Calculated properties

With vdW-DF-cx, we obtain for Ca₂N₅W₂ [C2/m, no. 12] a density of electronic states g(E) within roughly 0.2 eV on either side of the Fermi level of 0.184 states/eV per atom. With rVV10, we obtain for HfFe2Al [Fm-3m] (+2% uniaxial strain along [110]) a density of electronic states g(E) within roughly 0.2 eV on either side of the Fermi level of 1.086 states/eV per atom, a Fermi-surface average of v_F of 1.932 10⁵ m/s, a spin polarization ratio near the Fermi energy of -75.00 %, a highest spin moment of any atom of 0.523 Bohr magnetons, an E_strain of 3.952 meV per atom and a tension-positive uniaxial stress of 4.628 GPa. With LDA, we obtain for BSe [Fm-3m] a density of electronic states g(E) within roughly 0.2 eV on either side of the Fermi level of 0.264 states/eV per atom, a Fermi-surface average of v_F of 14.51 10⁵ m/s and a relative total energy (R3m phase taken as zero) of 987.6 meV per atom. With optB88-vdW, we obtain for AgAl₄Co₃ [P4/mmm, no. 123] a density of electronic states g(E) within roughly 0.2 eV on either side of the Fermi level of 0.537 states/eV per atom. With r2SCAN, we obtain for Mg3Pd2Zn [Cmmm] (on the lattice of Mg3Au2Zn) a density of electronic states g(E) within roughly 0.2 eV on either side of the Fermi level of 0.305 states/eV per atom. With HSE06, we obtain for TlY₃ [Pm3̄m, no. 221] (biaxially strained by +0.75% in the (111) plane) a density of electronic states g(E) within roughly 0.2 eV on either side of the Fermi level of 1.348 states/eV per atom, a Fermi-surface average of v_F of 2.587 10⁵ m/s, an E_strain of 0.686 meV per atom and a mean in-plane stress σ_∥ (positive = tensile) of 0.643 GPa. Calculations on La₂Mg₂Pt₃ [R3̄m, no. 166] with OFR2 yield a density of electronic states g(E) within roughly 0.2 eV on either side of the Fermi level of 0.545 states/eV per atom. Calculations on Ta2N [P-31m] (+1.5% biaxial strain in the (0001) plane, other dimensions held) with PBEsol yield a density of electronic states g(E) within roughly 0.2 eV on either side of the Fermi level of 0.361 states/eV per atom, an E_strain of 11.74 meV per atom and a mean in-plane stress σ_∥ (positive = tensile) of 9.574 GPa. With PBEsol, we obtain for Cu₂Yb [Fd3̄m, no. 227] (constrained to the YbPt₂ lattice) (remark: doubtful: two programs disagree under PBEsol) a density of electronic states g(E) within roughly 0.2 eV on either side of the Fermi level of 0.697 states/eV per atom. Calculations on SnTi₃ [Pm3̄m, no. 221] ([110]–[001] shear strain: +1.12%) with r2SCAN yield a density of electronic states g(E) within roughly 0.2 eV on either side of the Fermi level of 1.217 states/eV per atom, an E_strain of 0.691 meV per atom and a shearing stress (τ) of 1.092 GPa. With PBEsol, we obtain for BaCo₂O₃ [Cmmm, no. 65] a density of electronic states g(E) within roughly 0.2 eV on either side of the Fermi level of 0.798 states/eV per atom, a spin polarization ratio near the Fermi energy of -72.37 % and a highest spin moment of any atom of 1.174 Bohr magnetons. With WC, we obtain for NiSn₃Sr [I4mm, no. 107] a density of electronic states g(E) within roughly 0.2 eV on either side of the Fermi level of 0.355 states/eV per atom.